Calculated properties

Crystal & Space group & System & Functional & Result & experimental value \\
\hline
Al1 Ga1 N1 P1 & R3m & - & PET-MAD-S 1.6 (machine-learned potential) & frequency of the lowest Γ-point optical mode (negative values denote imaginary frequencies) 121.6 cm-1 & - \\
Co1 Nb1 Pb1 & F$\bar{4}$3m & (110) biaxial strain, ε = +4.5% & DFT-PBEsol & frequency of the lowest Γ-point optical mode (negative values denote imaginary frequencies) 148.8 cm-1 & - \\
chalcopyrite AgGaSe$_{2}$ & I$\bar{4}$2d & - & DFT (r2SCAN) & frequency of the lowest Γ-point optical mode (negative values denote imaginary frequencies) 24.86 cm-1 & - \\
1T-HfSe$_{2}$ & - & - & rev-vdW-DF2 & frequency of the lowest Γ-point optical mode (negative values denote imaginary frequencies) 94.73 cm-1 & - \\
Cu1 K5 Se3 & P$\bar{6}$2m & - & PET-OMat-S (machine-learned potential) & frequency of the lowest Γ-point optical mode (negative values denote imaginary frequencies) 41.24 cm-1 & - \\
B1 KF & - & ε = +2% along [001], all other strain components zero & DFT-PBEsol & frequency of the lowest Γ-point optical mode (negative values denote imaginary frequencies) 151.3 cm-1; one-third of the trace of the high-frequency dielectric tensor 2.005; mean long-wavelength refractive index 1.416; extraordinary minus ordinary refractive index -0.004 & unstrained KF (Fm-3m): electronic permittivity = 1.86 (low temperature); unstrained KF (cubic, Fm-3m): refractive index = 1.35 (at 589 nm) \\
Al1 Cu2 In1 O4 & P2/m & - & DFT-PBE & frequency of the lowest Γ-point optical mode (negative values denote imaginary frequencies) 58.14 cm-1 & - \\
As1 Sb1 Se2 Te1 & - & two-dimensional crystal & PET-OMat-S+D3(BJ) (machine-learned potential) & frequency of the lowest Γ-point optical mode (negative values denote imaginary frequencies) 60.31 cm-1 & - \\
RbNiCl3 & P63/mmc & -0.75% biaxial strain in the (0001) plane & SevenNet-l3i5 (machine-learned potential) & frequency of the lowest Γ-point optical mode (negative values denote imaginary frequencies) 40.71 cm-1 & - \\
C15 ZrMn$_{2}$ & Fd$\bar{3}$m & - & DFT-PBEsol & frequency of the lowest Γ-point optical mode (negative values denote imaginary frequencies) 140.1 cm-1 & - \\
cubic CsCaCl$_{3}$ & - & - & DFT-PBE & frequency of the lowest Γ-point optical mode (negative values denote imaginary frequencies) 41.66 cm-1 & - \\
ordered Hf$_{0.5}$Ti$_{0.5}$O$_{2}$ & Pmc2$_{1}$ & (100) biaxial strain, ε = +0.75% & DFT-PBEsol & frequency of the lowest Γ-point optical mode (negative values denote imaginary frequencies) 31.86 cm-1; one-third of the trace of the high-frequency dielectric tensor 3.684; mean long-wavelength refractive index 1.919 & Hf0.5Ti0.5O2 (orthorhombic, Pbcn): refractive index = 2.2 (film, at 550 nm, annealed, XPS Hf:Ti 0.38:0.62) \\